Calculated properties

HSE run on Pb6S5Se [P-3m1], (10-10) surface, 7.3 Å film finished: theoretical minimum direct band gap = 1.587 eV
MACE-MPA-0 (machine-learned potential) run on Si2CO6 [C2] finished: bulk elastic modulus = 90 GPa